orthorhombic MnV$_{3}$Cr$_{3}$Ru [Pmmm, #47] / SevenNet-l3i5 (machine-learned potential) / G$_{VRH}$: 60.58 GPa / E$_{Hill}$: 166.4 GPa / highest Γ-point phonon frequency of the simulation cell: 265.8 cm⁻¹ / ν$_{VRH}$: 0.374 / polycrystalline longitudinal sound velocity: 6.287 km s⁻¹ / speed of sound (shear waves, polycrystal): 2.823 km s⁻¹
W3GaAl3Ge2 [C2] / PET-OMat-S (machine-learned potential) / G$_{VRH}$: 90.08 GPa / E$_{Hill}$: 228.4 GPa / ν$_{VRH}$: 0.268 / polycrystalline longitudinal sound velocity: 5.273 km s⁻¹ / speed of sound (shear waves, polycrystal): 2.970 km s⁻¹ / θ$_{D}$ from elastic constants: 396.2 K
Hf4Ru5Sn [P4/mmm] / MACE-MPA-0 (machine-learned potential) / G$_{VRH}$: 91.18 GPa / E$_{Hill}$: 236.2 GPa / single-crystal elastic constant C11: 334.6 GPa / single-crystal elastic constant C12: 127.9 GPa / single-crystal elastic constant C13: 116.3 GPa / single-crystal elastic constant C33: 338.3 GPa
rhombohedral ordered Cs$_{2}$S$_{0.5}$Te$_{0.5}$ [R-3m, #166] / PBEsol (remark: doubtful: it relaxed to a cell whose proportions differ from the given one's by over 8%) / G$_{VRH}$: 4.52 GPa / E$_{Hill}$: 12.16 GPa / ν$_{VRH}$: 0.346 / polycrystalline longitudinal sound velocity: 2.233 km s⁻¹ / speed of sound (shear waves, polycrystal): 1.083 km s⁻¹ / θ$_{D}$ from elastic constants: 98.54 K
orthorhombic Cd$_{2}$HgSSe$_{2}$ [Cmc2$_{1}$, #36] / Stillinger-Weber (force field) / G$_{VRH}$: 29.14 GPa / E$_{Hill}$: 74.61 GPa / ν$_{VRH}$: 0.280 / polycrystalline longitudinal sound velocity: 3.877 km s⁻¹ / speed of sound (shear waves, polycrystal): 2.142 km s⁻¹ / θ$_{D}$ from elastic constants: 237.4 K
monoclinic Pb$_{2}$CN$_{2}$Cl$_{2}$ [C2/m, #12] / PET-OMAD-S (machine-learned potential) / G$_{VRH}$: 14.33 GPa / E$_{Hill}$: 38.39 GPa / ν$_{VRH}$: 0.339 / polycrystalline longitudinal sound velocity: 3.147 km s⁻¹ / speed of sound (shear waves, polycrystal): 1.552 km s⁻¹ / θ$_{D}$ from elastic constants: 188.2 K
orthorhombic ordered Ba$_{0.5}$Sr$_{1.5}$Au$_{3}$ [Amm2, #38] / PET-OMAD-S (machine-learned potential) / G$_{VRH}$: 15.47 GPa / E$_{Hill}$: 41.49 GPa / highest Γ-point phonon frequency of the simulation cell: 139.8 cm⁻¹ / formation energy referenced to the Cmcm phases of Ba$_{2}$Au$_{3}$ and Sr$_{2}$Au$_{3}$: 14.33 meV/atom / ν$_{VRH}$: 0.341 / polycrystalline longitudinal sound velocity: 2.579 km s⁻¹
orthorhombic CaMnOS [Cmc2$_{1}$, #36] / PET-OMat-S (machine-learned potential) (remark: not the ground state) / G$_{VRH}$: 30.21 GPa / E$_{Hill}$: 78.49 GPa / ν$_{VRH}$: 0.299 / polycrystalline longitudinal sound velocity: 5.826 km s⁻¹ / speed of sound (shear waves, polycrystal): 3.119 km s⁻¹ / θ$_{D}$ from elastic constants: 387.8 K
tetragonal Ca$_{4}$La$_{2}$As$_{3}$O$_{2}$ [I4/mmm, #139] / SevenNet-0 (machine-learned potential) / G$_{VRH}$: 22.01 GPa / E$_{Hill}$: 58.75 GPa / single-crystal elastic constant C11: 90.12 GPa / single-crystal elastic constant C12: 54.41 GPa / single-crystal elastic constant C13: 35.62 GPa / single-crystal elastic constant C33: 101.6 GPa
hexagonal ZrMn$_{6}$AlSn$_{5}$ [P-6m2, #187] / PBEsol / G$_{VRH}$: 88.96 GPa / E$_{Hill}$: 219.0 GPa / single-crystal elastic constant C11: 271.3 GPa / single-crystal elastic constant C12: 81.43 GPa / single-crystal elastic constant C13: 57.44 GPa / single-crystal elastic constant C33: 284.9 GPa
tetragonal YNi$_{2}$Al$_{2}$ [I4/mmm, #139] / PET-OMat-S (machine-learned potential) / G$_{VRH}$: 32.21 GPa / E$_{Hill}$: 87.72 GPa / single-crystal elastic constant C11: 140.4 GPa / single-crystal elastic constant C12: 79.59 GPa / single-crystal elastic constant C13: 94.00 GPa / single-crystal elastic constant C33: 134.6 GPa
tetragonal Cr$_{3}$Pd$_{2}$ [I4/mmm, #139] / MACE-MPA-0 (machine-learned potential) (remark: doubtful: it relaxed to a cell whose proportions differ from the given one's by over 8%) / G$_{VRH}$: 47.39 GPa / E$_{Hill}$: 127.5 GPa / single-crystal elastic constant C11: 191.2 GPa / single-crystal elastic constant C12: 91.33 GPa / single-crystal elastic constant C13: 127.2 GPa / single-crystal elastic constant C33: 165.2 GPa
cubic ordered Mo$_{3}$Sb$_{0.5}$As$_{0.5}$ [Pm-3, #200] / SevenNet-0 (machine-learned potential) / G$_{VRH}$: 65.50 GPa / E$_{Hill}$: 178.2 GPa / highest Γ-point phonon frequency of the simulation cell: 227.8 cm⁻¹ / formation energy referenced to the Pm-3n phases of Mo$_{3}$As and Mo$_{3}$Sb: -0.236 meV/atom / ν$_{VRH}$: 0.360 / polycrystalline longitudinal sound velocity: 5.461 km s⁻¹
tetragonal ordered ScAs$_{0.125}$P$_{0.375}$Sb$_{0.5}$ [I4/mmm, #139] / MACE-MPA-0 (machine-learned potential) / G$_{VRH}$: 47.36 GPa / E$_{Hill}$: 117.1 GPa / highest Γ-point phonon frequency of the simulation cell: 284.0 cm⁻¹ / formation energy referenced to the P4/mmm phases of Sc$_{2}$AsSb and Sc$_{2}$PSb: -1.685 meV/atom / ν$_{VRH}$: 0.237 / polycrystalline longitudinal sound velocity: 5.422 km s⁻¹
Hf5ZrC2P2 [Amm2] / PET-OMAD-S (machine-learned potential) / G$_{VRH}$: 104.8 GPa / E$_{Hill}$: 260.1 GPa / highest Γ-point phonon frequency of the simulation cell: 637.2 cm⁻¹ / formation energy referenced to the Cmcm phases of Zr$_{3}$CP and Hf$_{3}$CP: 9.004 meV/atom / ν$_{VRH}$: 0.241 / polycrystalline longitudinal sound velocity: 5.204 km s⁻¹
triclinic Mg$_{2}$Ag$_{3}$PdAl$_{4}$ [P1, #1] / MACE-MPA-0 (machine-learned potential) (remark: doubtful) / G$_{VRH}$: 25.77 GPa / E$_{Hill}$: 69.04 GPa / highest Γ-point phonon frequency of the simulation cell: 320.9 cm⁻¹ / formation energy referenced to the C2/m phases of MgAg$_{2}$Al$_{2}$ and MgPd$_{2}$Al$_{2}$: -2.597 meV/atom / ν$_{VRH}$: 0.340 / polycrystalline longitudinal sound velocity: 4.363 km s⁻¹